With r2SCAN + spin-orbit coupling, we obtain for p-type transport in MgZn3S4 (P-43m) a Seebeck coefficient at 900 K (doping 1e+18 per cm³) of 765 μV/K, a Seebeck coefficient at 900 K (doping 1e+19 per cm³) of 567 μV/K, a Seebeck coefficient at 900 K (doping 1e+20 per cm³) of 370 μV/K and a Seebeck coefficient at 900 K (doping 1e+21 per cm³) of 183 μV/K.
With r²SCAN, we obtain for MgV2O6 (C2/m) (at 300 K) a frequency below which heat is carried (50%) of 112 cm-1 and a frequency below which heat is carried (90%) of 627 cm-1.
With r²SCAN, we obtain for KCr5S8 (C2/m) (temp. 300 K) a lattice thermal conductivity within one 100 nm grain (a) of 1.8 W/(m K), a lattice thermal conductivity within one 100 nm grain (b) of 6.5 W/(m K) and a lattice thermal conductivity within one 100 nm grain (c) of 1.4 W/(m K).
Calculations on Ba5Fe4S11 (Pmn21) with r2SCAN+rVV10 and HSE06 (remark: signs depend on the cell's orientation) yield a piezoelectric strain coefficient (d15) of 7.3 pC/N, a piezoelectric strain coefficient (d24) of 3.0 pC/N, a piezoelectric strain coefficient (d31) of 2.5 pC/N, a piezoelectric strain coefficient (d32) of -3.0 pC/N and a piezoelectric strain coefficient (d33) of 0.7 pC/N.